Computed values

MnFe2B4 (Immm) by PBEsol → largest phonon-limited transport spin polarisation along any direction 0.00 %, magnitude of the mean phonon-limited current spin polarization 0.00 %, phonon contribution to the resistivity at T = 300 K along the best-conducting axis 61.09 uOhm cm
Fe2MnGe3 (Cmmm, orthorhombic) by PBEsol → largest phonon-limited transport spin polarisation along any direction 0.00 %, magnitude of the mean phonon-limited current spin polarization 0.00 %, phonon contribution to the resistivity at T = 300 K along the best-conducting axis 16.33 uOhm cm
Ga2Pt5Fe (Cmmm, orthorhombic) by PBEsol → largest phonon-limited transport spin polarisation along any direction 0.00 %, magnitude of the mean phonon-limited current spin polarization 0.00 %, phonon contribution to the resistivity at T = 300 K along the best-conducting axis 53.55 uOhm cm